We ran r2SCAN on a Ga atom (bonded to 4 O; 3.67 Å from the defect) at interstitial H (charge +1; as a hydroxyl; nearest metals Ga at 2.4 Å, Zn at 2.5 Å, Zn at 2.5 Å, Ga at 2.6 Å and Ga at 2.8 Å) in gallium zinc oxide (amorphous, 5 Ga per 1 Zn) (remark: such values missed their lab check; a learned potential made the glass) and found that its ⁷¹Ga NMR quadrupolar coupling parameter C_Q is -19.8 MHz and its asymmetry parameter η of the electric field gradient tensor is 0.56.
When a Ga atom (bonded to 4 O; 3.63 Å from the defect) at an O vacancy (charge 0; the missing O was bonded to 3 Ga; nearest metals Ga at 1.4 Å, Ga at 1.7 Å, Ga at 2.1 Å, Ga at 3.1 Å and Ga at 3.6 Å) in amorphous In-Ga oxide (In:Ga = 1:5) is calculated with LAK on r²SCAN geometries (remark: such values missed their lab check; a learned potential made the glass), the ⁷¹Ga NMR quadrupolar coupling parameter C_Q is 19.6 MHz.
We ran LAK on r²SCAN geometries on a Ga atom (bonded to 4 O at 1.83 to 1.94 Å) in indium gallium oxide (amorphous, 1 In per 2 Ga) (defect-free, quenched sample 5) (remark: such values missed their lab check; a learned potential made the glass) and found that its ⁷¹Ga NMR quadrupolar coupling parameter C_Q is -20.8 MHz.